Within r²SCAN, ZnCdSSe (Pm) (-1% uniaxial strain along [010]) is found to have an electron effective mass of 0.14 m_e.
Within GGA-PBEsol, In₄GaP₅ (R3m) is found to have an electron effective mass of 0.06 m_e.
Within vdW-DF-C09, alpha-magnesium dihydride (at 8 GPa) is found to have an electron effective mass of 0.53 m_e.
Within rev-vdW-DF2, ScGe₂SbTe₅ (P3m1) (+0.5% biaxial strain in the (0001) plane) is found to have an electron effective mass of 0.26 m_e.
Ge3Si11 (Imm2) was studied in GFN1-xTB (tight binding) (remark: doubtful), where its electron effective mass equals 0.49 m_e.
KBiHf2O6 (P4/mmm) was studied in LAK, where its electron effective mass equals 0.48 m_e.
SrSnBr₄ (P4/nmm) (at 3 GPa) was studied in optB88-vdW, where its electron effective mass equals 0.47 m_e.
Hf₂ZrTiO₈ (I4̄) was studied in GGA-PBEsol, where its electron effective mass equals 2.90 m_e.
Within GGA-PBE, GaAlO₃ (Cm) (+2.4% shear strain between [001] and [010]) is found to have an electron effective mass of 0.31 m_e.
Within rev-vdW-DF2, Sc₂GeSb₂Se₇ (P3̄m1) is found to have an electron effective mass of 0.29 m_e.
NaPF₆ (sodium hexafluorophosphate) (R3̄) was studied in GGA-PBEsol, where its electron effective mass equals 0.67 m_e.
Rb₄RuS₄ (P4̄3m) was studied in GGA-PBEsol (remark: doubtful: the gap is so narrow that the bands may be inverted), where its electron effective mass equals 1.03 m_e.
CdSnGe₂O₇ (C2) (+1% uniaxial strain along [100]) was studied in r²SCAN, where its electron effective mass equals 0.27 m_e.
Within r2SCAN+D3(BJ), BaLuO₂I (Cmcm) is found to have an electron effective mass of 0.40 m_e.
Within LDA, 8H-carborundum (+1.6% uniaxial strain along [1-100]) is found to have an electron effective mass of 0.38 m_e. In experiments on unstrained SiC (α, wurtzite, P63mc), the electron mass is 0.6 m_e.
Li₂TaNbO₆ (C2/m) was studied in GGA-PBE (remark: doubtful), where its electron effective mass equals 3.92 m_e.
Within LDA, Mg₃ZnO₄ (Cm) is found to have an electron effective mass of 0.31 m_e.
Within GGA-PBEsol, SrHfO₃ (strontium hafnium oxide) (R3m) (on the lattice of SrTiO3) is found to have an electron effective mass of 0.45 m_e.
Within PBE+D3(BJ), Li₈SnO₆ (octalithium stannate) (R3̄) (+2% biaxial strain in the (10-10) plane) is found to have an electron effective mass of 0.57 m_e.
Sn₂GeSiO₈ (Pm) was studied in GGA-PBE, where its electron effective mass equals 0.22 m_e.
CdSn₅O₆ (Pm) was studied in LDA, where its electron effective mass equals 0.52 m_e.
Within GGA-PBEsol, alpha-NaOH (Cmcm) (+3% biaxial strain in the (001) plane) is found to have an electron effective mass of 0.47 m_e.
Within PBEsol+D3(BJ), Ge₃Sn₂SiN₈ (Pm) (+1% uniaxial strain along [100]) is found to have an electron effective mass of 0.24 m_e.
Within GGA-PBE, GaAl4Sb5 (Cm) (+2.4% biaxial strain in the (100) plane) is found to have an electron effective mass of 0.05 m_e.
Within LDA, Ge₄SSe₃ (Pmc2₁) is found to have an electron effective mass of 0.23 m_e.
GeSiO₄ (Cmmm) was studied in r²SCAN, where its electron effective mass equals 0.36 m_e.
Within GGA-PBE, CdSb₂TiS₆ (R3) is found to have an electron effective mass of 0.59 m_e.
A sheet of GeBiSbTe4 was studied in revPBE (remark: doubtful: the gap is so narrow that the bands may be inverted), where its electron effective mass equals 0.10 m_e.
GeHf₅N₈ (I4̄) was studied in mBJ, where its electron effective mass equals 0.88 m_e.
Within GLLB-SC, Sn₃SiGe₅C₉ (P31m) (+1% biaxial strain in the (0001) plane) is found to have an electron effective mass of 0.34 m_e.
Al₃GaSb₂As₂ (Cmm2) (+3.6% biaxial strain in the (001) plane) was studied in GGA-PBE (remark: doubtful: the gap is so narrow that the bands may be inverted), where its electron effective mass equals 0.12 m_e.
GaAlN₂ (Pmn2₁) (+1.5% biaxial strain in the (100) plane) was studied in GLLB-SC, where its electron effective mass equals 0.26 m_e.